Relaxed structures from a DFT study of Mo on Pt's site at the coherent twin boundary on (111) in Pt (Fm-3m)

They can include metastable forms and reference structures, such as a clean host or a free molecule. Learned potentials proposed many of the starting structures, and made any amorphous part.

A guest at one site (MoPt191), relaxed in r2SCAN:
192
Lattice="8.3613 -4.8274 0 0 9.6548 0 0 0 36.4897" pbc="T T T"
Pt 5.574 -3.218 2.232
Pt 1.396 -0.805 2.249
Pt 4.178 -0.805 2.249
Pt 6.962 -0.801 2.227
Pt 0.001 1.612 2.249
Pt 5.573 1.612 2.249
Pt 1.392 4.02 2.249
Pt 4.182 4.02 2.249
Pt 6.974 4.026 2.227
Pt 0 6.437 2.232
Pt 2.787 6.43 2.227
Pt 2.787 1.609 2.267
Pt 2.787 -1.598 4.523
Pt 5.586 -1.612 4.509
Pt 1.391 0.803 4.545
Pt 4.183 0.803 4.545
Pt 6.976 0.796 4.509
Pt 0.01 3.213 4.523
Pt 2.787 3.221 4.545
Pt 5.565 3.213 4.523
Pt 8.35 3.215 4.509
Pt 1.397 5.643 4.509
Pt 4.177 5.643 4.509
Pt 6.959 5.623 4.509
Pt 4.187 -2.394 6.786
Pt 6.982 -2.429 6.786
Pt 2.787 0.029 6.849
Pt 5.602 -0.016 6.784
Pt 1.418 2.399 6.849
Pt 4.156 2.399 6.849
Pt 6.954 2.398 6.786
Pt 0.02 4.823 6.786
Pt 5.554 4.823 6.786
Pt 8.334 4.811 6.784
Pt 2.787 4.859 6.784
Pt 1.387 7.261 6.786
Pt 5.574 -3.218 9.085
Pt 1.404 -0.77 9.085
Pt 4.171 -0.77 9.085
Pt 6.978 -0.81 9.085
Pt 0.035 1.601 9.085
Mo 2.787 1.609 9.085
Pt 5.54 1.601 9.085
Pt 1.418 3.997 9.085
Pt 4.156 3.997 9.085
Pt 6.958 4.017 9.085
Pt 0 6.437 9.085
Pt 2.787 6.448 9.085
Pt 2.787 0.029 11.322
Pt 1.418 2.399 11.322
Pt 4.156 2.399 11.322
Pt 4.187 -2.394 11.384
Pt 6.982 -2.429 11.384
Pt 5.602 -0.016 11.387
Pt 6.954 2.398 11.384
Pt 0.02 4.823 11.384
Pt 5.554 4.823 11.384
Pt 8.334 4.811 11.387
Pt 2.787 4.859 11.387
Pt 1.387 7.261 11.384
Pt 2.787 -1.598 13.647
Pt 1.391 0.803 13.625
Pt 4.183 0.803 13.625
Pt 0.01 3.213 13.647
Pt 2.787 3.221 13.625
Pt 5.565 3.213 13.647
Pt 5.586 -1.612 13.662
Pt 6.976 0.796 13.662
Pt 8.35 3.215 13.662
Pt 1.397 5.643 13.662
Pt 4.177 5.643 13.662
Pt 6.959 5.623 13.662
Pt 5.574 -3.218 15.938
Pt 1.396 -0.805 15.921
Pt 4.178 -0.805 15.921
Pt 6.962 -0.801 15.944
Pt 0.001 1.612 15.921
Pt 2.787 1.609 15.903
Pt 5.573 1.612 15.921
Pt 1.392 4.02 15.921
Pt 4.182 4.02 15.921
Pt 6.974 4.026 15.944
Pt 0 6.437 15.938
Pt 2.787 6.43 15.944
Pt 4.181 -2.412 18.21
Pt 6.969 -2.414 18.21
Pt 0.003 0.002 18.208
Pt 2.787 0.002 18.195
Pt 5.571 0.002 18.208
Pt 1.395 2.413 18.195
Pt 4.179 2.413 18.195
Pt 6.967 2.413 18.21
Pt 0.001 4.827 18.21
Pt 2.787 4.823 18.208
Pt 5.573 4.827 18.21
Pt 1.394 7.242 18.21
Pt 6.967 -4.023 20.486
Pt 2.787 -1.608 20.482
Pt 5.575 -1.609 20.486
Pt 1.393 0.804 20.475
Pt 4.181 0.804 20.475
Pt 6.968 0.804 20.486
Pt 0.001 3.218 20.482
Pt 2.787 3.218 20.475
Pt 5.573 3.218 20.482
Pt 1.394 5.633 20.486
Pt 4.18 5.633 20.486
Pt -0.001 8.045 20.486
Pt 2.787 1.609 22.748
Pt 5.574 -3.218 22.761
Pt 1.393 -0.803 22.756
Pt 4.181 -0.803 22.756
Pt 6.969 -0.805 22.759
Pt 0.001 1.608 22.756
Pt 5.573 1.608 22.756
Pt 1.395 4.022 22.756
Pt 4.18 4.022 22.756
Pt 6.967 4.022 22.759
Pt 0 6.437 22.761
Pt 2.787 6.438 22.759
Pt 4.181 -2.413 25.03
Pt 6.969 -2.414 25.03
Pt 0 0 25.029
Pt 2.787 0.001 25.026
Pt 5.574 0 25.029
Pt 1.395 2.413 25.026
Pt 4.179 2.413 25.026
Pt 6.967 2.413 25.03
Pt 0.001 4.827 25.03
Pt 2.787 4.828 25.029
Pt 5.573 4.827 25.03
Pt 1.394 7.242 25.03
Pt 6.968 -4.023 27.33
Pt 2.787 -1.61 27.33
Pt 5.574 -1.609 27.33
Pt 1.394 0.805 27.33
Pt 4.18 0.805 27.33
Pt 6.967 0.805 27.33
Pt -0.001 3.219 27.33
Pt 2.787 3.218 27.33
Pt 5.575 3.219 27.33
Pt 1.393 5.632 27.33
Pt 4.181 5.632 27.33
Pt 0 8.046 27.33
Pt 4.181 -2.413 29.631
Pt 6.969 -2.414 29.631
Pt 0 0 29.632
Pt 2.787 0.001 29.634
Pt 5.574 0 29.632
Pt 1.395 2.413 29.634
Pt 4.179 2.413 29.634
Pt 6.967 2.413 29.631
Pt 0.001 4.827 29.631
Pt 2.787 4.828 29.632
Pt 5.573 4.827 29.631
Pt 1.394 7.242 29.631
Pt 5.574 -3.218 31.899
Pt 1.393 -0.803 31.904
Pt 4.181 -0.803 31.904
Pt 6.969 -0.805 31.901
Pt 0.001 1.608 31.904
Pt 2.787 1.609 31.912
Pt 5.573 1.608 31.904
Pt 1.395 4.022 31.904
Pt 4.18 4.022 31.904
Pt 6.967 4.022 31.901
Pt 0 6.437 31.899
Pt 2.787 6.438 31.901
Pt 6.967 -4.023 34.175
Pt 2.787 -1.608 34.178
Pt 5.575 -1.609 34.175
Pt 1.393 0.804 34.185
Pt 4.181 0.804 34.185
Pt 6.968 0.804 34.175
Pt 0.001 3.218 34.178
Pt 2.787 3.218 34.185
Pt 5.573 3.218 34.178
Pt 1.394 5.633 34.175
Pt 4.18 5.633 34.175
Pt -0.001 8.045 34.175
Pt 4.181 -2.412 36.45
Pt 6.969 -2.414 36.45
Pt 0.003 0.002 36.453
Pt 2.787 0.002 36.465
Pt 5.571 0.002 36.453
Pt 1.395 2.413 36.465
Pt 4.179 2.413 36.465
Pt 6.967 2.413 36.45
Pt 0.001 4.827 36.45
Pt 2.787 4.823 36.453
Pt 5.573 4.827 36.45
Pt 1.394 7.242 36.45

A guest at one site (MoPt191), relaxed in r2SCAN:
192
Lattice="8.3613 -4.8274 0 0 9.6548 0 0 0 36.4897" pbc="T T T"
Pt 5.581 -3.222 2.247
Pt 4.189 -0.812 2.235
Pt 6.97 -0.793 2.235
Pt 2.781 1.605 2.247
Pt 5.563 1.605 2.235
Pt 1.391 4.034 2.235
Pt 4.172 4.015 2.235
Pt 0 6.444 2.247
Pt 2.798 6.433 2.235
Pt 1.396 -0.806 2.27
Pt 0 1.612 2.27
Pt 6.965 4.021 2.27
Pt 2.817 -1.626 4.509
Pt 5.6 -1.617 4.518
Pt 4.161 0.786 4.518
Pt 6.962 0.831 4.518
Pt 2.761 3.211 4.518
Pt 5.544 3.201 4.509
Pt 0 3.253 4.509
Pt 4.2 5.614 4.518
Pt 1.4 5.658 4.518
Pt 6.994 -4.038 4.568
Pt 1.367 0.789 4.568
Pt 0 8.077 4.568
Pt 4.188 -2.418 6.779
Pt 6.992 -2.448 6.788
Mo 0 0 6.811
Pt 2.745 -0.004 6.788
Pt 5.574 0 6.771
Pt 1.369 2.379 6.788
Pt 4.173 2.409 6.779
Pt 6.985 2.452 6.788
Pt 0 4.836 6.779
Pt 2.787 4.827 6.771
Pt 5.616 4.824 6.788
Pt 1.376 7.279 6.788
Pt 1.383 -0.798 9.049
Pt 0 1.596 9.049
Pt 6.979 4.029 9.049
Pt 5.55 -3.204 9.094
Pt 4.173 -0.792 9.071
Pt 6.96 -0.817 9.071
Pt 2.812 1.623 9.094
Pt 5.589 1.609 9.071
Pt 1.401 4.01 9.071
Pt 4.188 4.036 9.071
Pt 0 6.408 9.094
Pt 2.772 6.437 9.071
Pt 4.177 -2.412 11.382
Pt 6.969 -2.417 11.378
Pt 0 0 11.378
Pt 2.784 0 11.378
Pt 5.574 0 11.379
Pt 1.392 2.411 11.378
Pt 4.184 2.416 11.382
Pt 6.97 2.416 11.378
Pt 0 4.823 11.382
Pt 2.787 4.827 11.379
Pt 5.577 4.828 11.378
Pt 1.392 7.244 11.378
Pt 2.786 -1.608 13.649
Pt 0 3.217 13.649
Pt 5.576 3.219 13.649
Pt 6.965 -4.021 13.651
Pt 5.571 -1.607 13.658
Pt 1.396 0.806 13.651
Pt 4.184 0.807 13.658
Pt 6.968 0.801 13.658
Pt 2.79 3.22 13.658
Pt 1.393 5.628 13.658
Pt 4.177 5.634 13.658
Pt 0 8.043 13.651
Pt 5.574 -3.218 15.93
Pt 1.393 -0.804 15.925
Pt 4.179 -0.804 15.931
Pt 6.968 -0.806 15.931
Pt 0 1.608 15.925
Pt 2.788 1.609 15.93
Pt 5.576 1.61 15.931
Pt 1.393 4.021 15.931
Pt 4.183 4.023 15.931
Pt 6.968 4.023 15.925
Pt 0 6.436 15.93
Pt 2.786 6.438 15.931
Pt 4.181 -2.414 18.207
Pt 6.968 -2.414 18.205
Pt 0 0 18.203
Pt 2.787 0 18.205
Pt 5.574 0 18.208
Pt 1.393 2.414 18.205
Pt 4.18 2.413 18.207
Pt 6.968 2.414 18.205
Pt 0 4.828 18.207
Pt 2.787 4.827 18.208
Pt 5.574 4.827 18.205
Pt 1.394 7.241 18.205
Pt 6.968 -4.023 20.481
Pt 2.787 -1.609 20.482
Pt 5.575 -1.609 20.483
Pt 1.393 0.804 20.481
Pt 4.18 0.804 20.483
Pt 6.968 0.805 20.483
Pt 0 3.218 20.482
Pt 2.787 3.218 20.483
Pt 5.574 3.218 20.482
Pt 1.394 5.632 20.483
Pt 4.181 5.632 20.483
Pt 0 8.046 20.481
Pt 5.575 -3.219 22.757
Pt 1.393 -0.804 22.757
Pt 4.18 -0.805 22.757
Pt 6.968 -0.805 22.757
Pt 0 1.609 22.757
Pt 2.787 1.609 22.757
Pt 5.574 1.609 22.757
Pt 1.393 4.023 22.757
Pt 4.181 4.023 22.757
Pt 6.968 4.023 22.757
Pt 0 6.437 22.757
Pt 2.787 6.437 22.757
Pt 4.181 -2.414 25.028
Pt 6.968 -2.414 25.029
Pt 0 0 25.03
Pt 2.786 0 25.029
Pt 5.574 0 25.028
Pt 1.393 2.413 25.029
Pt 4.181 2.414 25.028
Pt 6.968 2.414 25.029
Pt 0 4.827 25.028
Pt 2.787 4.827 25.028
Pt 5.575 4.827 25.029
Pt 1.393 7.242 25.029
Pt 6.968 -4.023 27.333
Pt 2.787 -1.609 27.331
Pt 5.574 -1.609 27.329
Pt 1.394 0.805 27.333
Pt 4.181 0.804 27.329
Pt 6.967 0.805 27.329
Pt 0 3.218 27.331
Pt 2.787 3.218 27.329
Pt 5.574 3.218 27.331
Pt 1.394 5.632 27.329
Pt 4.181 5.632 27.329
Pt 0 8.046 27.333
Pt 4.182 -2.414 29.63
Pt 6.969 -2.414 29.633
Pt 0 0 29.64
Pt 2.786 -0.001 29.633
Pt 5.574 0 29.629
Pt 1.393 2.413 29.633
Pt 4.179 2.413 29.63
Pt 6.968 2.415 29.633
Pt 0 4.829 29.63
Pt 2.787 4.827 29.629
Pt 5.575 4.827 29.633
Pt 1.394 7.242 29.633
Pt 5.575 -3.219 31.904
Pt 1.394 -0.805 31.91
Pt 4.181 -0.805 31.901
Pt 6.968 -0.804 31.901
Pt 0 1.61 31.91
Pt 2.786 1.609 31.904
Pt 5.574 1.609 31.901
Pt 1.393 4.023 31.901
Pt 4.18 4.023 31.901
Pt 6.967 4.023 31.91
Pt 0 6.437 31.904
Pt 2.788 6.436 31.901
Pt 6.969 -4.024 34.188
Pt 2.784 -1.608 34.177
Pt 5.576 -1.61 34.175
Pt 1.392 0.804 34.188
Pt 4.18 0.803 34.175
Pt 6.967 0.806 34.175
Pt 0 3.215 34.177
Pt 2.786 3.218 34.175
Pt 5.577 3.22 34.177
Pt 1.394 5.634 34.175
Pt 4.182 5.631 34.175
Pt 0 8.047 34.188
Pt 4.175 -2.41 36.441
Pt 5.574 0 36.448
Pt 4.186 2.417 36.441
Pt 0 4.821 36.441
Pt 2.787 4.827 36.448
Pt 6.967 -2.417 36.462
Pt 0 0 36.479
Pt 2.785 0.002 36.462
Pt 1.395 2.411 36.462
Pt 6.971 2.414 36.462
Pt 5.576 4.83 36.462
Pt 1.39 7.242 36.462

A guest at one site (MoPt191), relaxed in r2SCAN:
192
Lattice="8.3613 -4.8274 0 0 9.6548 0 0 0 36.4897" pbc="T T T"
Pt 4.209 -0.821 2.234
Pt 6.99 -0.81 2.245
Pt 5.558 1.593 2.245
Pt 8.355 1.632 2.245
Pt 4.158 4.017 2.245
Pt 6.939 4.006 2.234
Pt 1.394 4.056 2.234
Pt 5.591 6.42 2.245
Pt 2.793 6.459 2.245
Pt 1.394 -0.776 2.284
Pt 0.025 1.595 2.284
Pt 2.762 1.595 2.284
Pt 7.01 -4.024 4.513
Pt 2.767 -1.572 4.513
Pt 5.575 -1.61 4.512
Mo 1.394 0.805 4.523
Pt 4.139 0.804 4.513
Pt 6.968 0.805 4.513
Pt 0.022 3.182 4.513
Pt 2.765 3.182 4.513
Pt 5.573 3.218 4.512
Pt 1.394 5.633 4.512
Pt 4.181 5.632 4.513
Pt 0.02 8.083 4.513
Pt 0.023 0.013 6.745
Pt 2.764 0.013 6.745
Pt 1.394 2.387 6.745
Pt 6.941 -2.398 6.789
Pt 5.56 0.015 6.776
Pt 8.355 -0.02 6.776
Pt 4.208 2.429 6.789
Pt 6.988 2.419 6.776
Pt 2.793 4.807 6.776
Pt 5.589 4.843 6.776
Pt 1.394 7.21 6.789
Pt 4.16 7.246 6.776
Pt 8.36 -3.218 9.061
Pt 4.195 -0.813 9.079
Pt 6.972 -0.803 9.089
Pt 2.788 1.61 9.061
Pt 5.574 1.605 9.089
Pt 8.358 1.612 9.089
Pt 1.394 4.04 9.079
Pt 4.177 4.025 9.089
Pt 6.953 4.014 9.079
Pt 2.791 6.439 9.089
Pt 5.575 6.432 9.089
Pt 1.394 8.849 9.061
Pt 4.181 -2.414 11.392
Pt 6.972 -2.416 11.382
Pt 0 0 11.37
Pt 2.787 0 11.37
Pt 5.575 0 11.392
Pt 1.394 2.414 11.37
Pt 4.177 2.411 11.382
Pt 6.967 2.413 11.392
Pt 0 4.828 11.392
Pt 2.787 4.828 11.392
Pt 5.573 4.827 11.392
Pt 1.394 7.246 11.382
Pt 1.394 0.805 13.644
Pt 6.969 -4.024 13.654
Pt 2.787 -1.607 13.654
Pt 5.576 -1.61 13.66
Pt 4.179 0.803 13.654
Pt 6.968 0.805 13.665
Pt 0.002 3.218 13.654
Pt 2.785 3.218 13.654
Pt 5.572 3.217 13.66
Pt 1.394 5.635 13.66
Pt 4.181 5.632 13.665
Pt 0 8.047 13.654
Pt 5.575 -3.218 15.933
Pt 1.394 -0.804 15.926
Pt 4.18 -0.804 15.93
Pt 6.968 -0.805 15.933
Pt 0.001 1.609 15.926
Pt 2.786 1.609 15.926
Pt 5.573 1.609 15.933
Pt 1.394 4.022 15.93
Pt 4.18 4.022 15.933
Pt 6.968 4.023 15.93
Pt 0 6.437 15.933
Pt 2.787 6.437 15.933
Pt 4.181 -2.414 18.208
Pt 6.969 -2.414 18.207
Pt 0 0 18.205
Pt 2.787 0 18.205
Pt 5.574 0 18.208
Pt 1.394 2.413 18.205
Pt 4.18 2.413 18.207
Pt 6.967 2.414 18.208
Pt 0 4.828 18.208
Pt 2.787 4.828 18.208
Pt 5.574 4.827 18.208
Pt 1.394 7.242 18.207
Pt 6.968 -4.023 20.483
Pt 2.787 -1.609 20.483
Pt 5.575 -1.609 20.483
Pt 1.394 0.805 20.482
Pt 4.18 0.804 20.483
Pt 6.968 0.805 20.484
Pt 0 3.218 20.483
Pt 2.787 3.218 20.483
Pt 5.574 3.218 20.483
Pt 1.394 5.632 20.483
Pt 4.181 5.632 20.484
Pt 0 8.046 20.483
Pt 5.575 -3.218 22.758
Pt 1.394 -0.804 22.758
Pt 4.181 -0.805 22.758
Pt 6.968 -0.805 22.758
Pt 0 1.609 22.758
Pt 2.787 1.609 22.758
Pt 5.574 1.609 22.758
Pt 1.394 4.023 22.758
Pt 4.18 4.023 22.758
Pt 6.968 4.023 22.758
Pt 0 6.437 22.758
Pt 2.787 6.437 22.758
Pt 4.18 -2.413 25.028
Pt 6.968 -2.414 25.029
Pt 0.001 0.001 25.031
Pt 2.786 0.001 25.031
Pt 5.574 0 25.028
Pt 1.394 2.413 25.031
Pt 4.18 2.413 25.029
Pt 6.968 2.414 25.028
Pt 0 4.827 25.028
Pt 2.787 4.827 25.028
Pt 5.575 4.827 25.028
Pt 1.394 7.242 25.029
Pt 6.968 -4.023 27.331
Pt 2.787 -1.609 27.331
Pt 5.574 -1.609 27.329
Pt 1.394 0.805 27.337
Pt 4.18 0.804 27.331
Pt 6.968 0.805 27.327
Pt 0 3.218 27.331
Pt 2.787 3.218 27.331
Pt 5.574 3.218 27.329
Pt 1.394 5.632 27.329
Pt 4.181 5.632 27.327
Pt 0 8.046 27.331
Pt 4.181 -2.414 29.629
Pt 6.968 -2.414 29.632
Pt 0 0 29.638
Pt 2.787 0 29.638
Pt 5.575 0 29.629
Pt 1.394 2.414 29.638
Pt 4.18 2.413 29.632
Pt 6.967 2.413 29.629
Pt 0 4.828 29.629
Pt 2.787 4.828 29.629
Pt 5.574 4.827 29.629
Pt 1.394 7.242 29.632
Pt 5.575 -3.219 31.9
Pt 1.394 -0.803 31.912
Pt 4.178 -0.803 31.902
Pt 6.969 -0.805 31.9
Pt 0.001 1.609 31.912
Pt 2.786 1.609 31.912
Pt 5.573 1.608 31.9
Pt 1.394 4.019 31.902
Pt 4.18 4.023 31.9
Pt 6.971 4.025 31.902
Pt 0 6.438 31.9
Pt 2.787 6.438 31.9
Pt 6.969 -4.02 34.185
Pt 5.568 -1.606 34.165
Pt 8.36 -1.612 34.185
Pt 1.394 0.805 34.199
Pt 4.179 0.807 34.185
Pt 6.968 0.805 34.172
Pt 2.788 3.216 34.185
Pt 5.58 3.222 34.165
Pt 1.394 5.625 34.165
Pt 4.181 5.632 34.172
Pt 0.003 8.046 34.185
Pt 2.784 8.046 34.185
Pt 4.19 -2.417 36.449
Pt 5.582 -0.006 36.449
Pt 6.958 2.41 36.449
Pt 0.002 4.838 36.449
Pt 2.786 4.838 36.449
Pt 5.566 4.821 36.449
Pt 6.972 -2.416 36.459
Pt 2.79 -0.002 36.479
Pt 1.394 2.417 36.479
Pt 4.177 2.411 36.459
Pt 8.358 4.826 36.479
Pt 1.394 7.246 36.459

A guest at one site (MoPt191), relaxed in r2SCAN:
192
Lattice="8.3613 -4.8274 0 0 9.6548 0 0 0 36.4897" pbc="T T T"
Pt 2.787 0.028 0.007
Pt 1.418 2.4 0.007
Pt 4.156 2.4 0.007
Pt 5.574 -3.218 2.239
Pt 1.415 -0.769 2.238
Pt 4.16 -0.769 2.238
Pt 6.967 -0.804 2.239
Pt 0.041 1.61 2.238
Mo 2.787 1.609 2.238
Pt 5.533 1.61 2.238
Pt 1.414 3.987 2.238
Pt 4.16 3.987 2.238
Pt 6.968 4.023 2.239
Pt 0 6.437 2.239
Pt 2.787 6.436 2.239
Pt 6.985 -4.005 4.507
Pt 5.551 -1.603 4.507
Pt 8.332 -1.592 4.519
Pt 1.419 0.819 4.467
Pt 4.156 0.819 4.467
Pt 6.951 0.822 4.507
Pt 2.787 3.189 4.467
Pt 5.604 3.235 4.519
Pt 1.387 5.608 4.507
Pt 4.187 5.608 4.507
Pt 2.787 8.012 4.519
Pt 0.024 8.052 4.507
Pt 6.958 -2.405 6.789
Pt 0.007 0.004 6.778
Pt 2.787 -0.005 6.758
Pt 5.567 0.004 6.778
Pt 8.349 0.004 6.789
Pt 1.389 2.416 6.758
Pt 4.185 2.416 6.758
Pt 6.978 2.422 6.789
Pt 2.787 4.82 6.778
Pt 5.586 4.832 6.789
Pt 1.396 7.228 6.789
Pt 4.178 7.228 6.789
Pt 5.574 -3.218 9.091
Pt 1.386 -0.799 9.077
Pt 4.188 -0.799 9.077
Pt 6.986 -0.815 9.1
Pt 0.001 1.6 9.077
Pt 2.787 1.609 9.058
Pt 5.573 1.6 9.077
Pt 1.402 4.026 9.077
Pt 4.172 4.026 9.077
Pt 6.95 4.012 9.1
Pt 0 6.437 9.091
Pt 2.787 6.458 9.1
Pt 4.183 -2.409 11.391
Pt 6.971 -2.418 11.391
Pt 2.787 0.002 11.375
Pt 5.576 -0.001 11.385
Pt 1.395 2.413 11.375
Pt 4.179 2.413 11.375
Pt 6.965 2.409 11.391
Pt 0.005 4.827 11.391
Pt 2.787 4.83 11.385
Pt 5.569 4.827 11.391
Pt 8.359 4.826 11.385
Pt 1.391 7.246 11.391
Pt 6.968 -4.023 13.659
Pt 2.787 -1.607 13.657
Pt 5.574 -1.609 13.659
Pt 1.394 0.805 13.651
Pt 4.18 0.805 13.651
Pt 6.967 0.804 13.659
Pt 0.002 3.217 13.657
Pt 2.787 3.217 13.651
Pt 5.573 3.217 13.657
Pt 1.394 5.632 13.659
Pt 4.18 5.632 13.659
Pt 0 8.046 13.659
Pt 5.574 -3.218 15.933
Pt 1.394 -0.804 15.931
Pt 4.18 -0.804 15.931
Pt 6.968 -0.805 15.931
Pt 0.001 1.609 15.931
Pt 2.787 1.609 15.927
Pt 5.573 1.609 15.931
Pt 1.394 4.022 15.931
Pt 4.18 4.022 15.931
Pt 6.968 4.023 15.931
Pt 0 6.437 15.933
Pt 2.787 6.436 15.931
Pt 4.181 -2.414 18.208
Pt 6.968 -2.414 18.208
Pt 0 0 18.207
Pt 2.787 0 18.206
Pt 5.574 0 18.207
Pt 1.394 2.414 18.206
Pt 4.18 2.414 18.206
Pt 6.968 2.414 18.208
Pt 0 4.827 18.208
Pt 2.787 4.827 18.207
Pt 5.574 4.827 18.208
Pt 1.394 7.241 18.208
Pt 6.968 -4.023 20.484
Pt 2.787 -1.609 20.484
Pt 5.575 -1.609 20.484
Pt 1.394 0.805 20.484
Pt 4.18 0.805 20.484
Pt 6.968 0.804 20.484
Pt 0.001 3.218 20.484
Pt 2.787 3.218 20.484
Pt 5.574 3.218 20.484
Pt 1.394 5.632 20.484
Pt 4.18 5.632 20.484
Pt 0 8.046 20.484
Pt 5.574 -3.218 22.757
Pt 1.394 -0.804 22.758
Pt 4.18 -0.804 22.758
Pt 6.967 -0.804 22.758
Pt 0.001 1.609 22.758
Pt 2.787 1.609 22.76
Pt 5.574 1.609 22.758
Pt 1.394 4.022 22.758
Pt 4.181 4.022 22.758
Pt 6.968 4.023 22.758
Pt 0 6.437 22.757
Pt 2.787 6.436 22.758
Pt 4.18 -2.414 25.028
Pt 6.968 -2.413 25.028
Pt 0.002 0.001 25.029
Pt 2.787 0.001 25.033
Pt 5.573 0.001 25.029
Pt 1.394 2.413 25.033
Pt 4.18 2.413 25.033
Pt 6.968 2.414 25.028
Pt 0 4.827 25.028
Pt 2.787 4.826 25.029
Pt 5.575 4.827 25.028
Pt 1.394 7.241 25.028
Pt 6.967 -4.023 27.328
Pt 2.787 -1.61 27.33
Pt 5.574 -1.609 27.328
Pt 1.393 0.804 27.337
Pt 4.181 0.804 27.337
Pt 6.968 0.805 27.328
Pt 0 3.218 27.33
Pt 2.787 3.219 27.337
Pt 5.575 3.218 27.33
Pt 1.393 5.632 27.328
Pt 4.181 5.632 27.328
Pt 0 8.045 27.328
Pt 4.181 -2.412 29.629
Pt 6.969 -2.415 29.629
Pt 0.003 0.002 29.631
Pt 2.787 0.001 29.64
Pt 5.571 0.002 29.631
Pt 1.395 2.413 29.64
Pt 4.18 2.413 29.64
Pt 6.967 2.413 29.629
Pt 0.002 4.827 29.629
Pt 2.787 4.824 29.631
Pt 5.573 4.827 29.629
Pt 1.393 7.243 29.629
Pt 5.574 -3.218 31.897
Pt 1.397 -0.804 31.91
Pt 4.178 -0.804 31.91
Pt 6.962 -0.801 31.89
Pt 0.002 1.612 31.91
Pt 2.787 1.609 31.925
Pt 5.572 1.612 31.91
Pt 1.392 4.02 31.91
Pt 4.182 4.02 31.91
Pt 6.973 4.026 31.89
Pt 0 6.437 31.897
Pt 2.787 6.43 31.89
Pt 2.787 -1.604 34.183
Pt 5.584 -1.613 34.173
Pt 1.39 0.803 34.202
Pt 4.184 0.803 34.202
Pt 6.976 0.798 34.173
Pt 0.004 3.216 34.183
Pt 2.787 3.222 34.202
Pt 5.57 3.216 34.183
Pt 8.351 3.214 34.173
Pt 1.395 5.643 34.173
Pt 4.179 5.643 34.173
Pt 6.959 5.625 34.173
Pt 5.603 -0.017 36.448
Pt 8.332 4.811 36.448
Pt 2.787 4.861 36.448
Pt 4.187 -2.391 36.459
Pt 6.984 -2.43 36.459
Pt 6.952 2.397 36.459
Pt 0.023 4.822 36.459
Pt 5.552 4.822 36.459
Pt 1.387 7.263 36.459
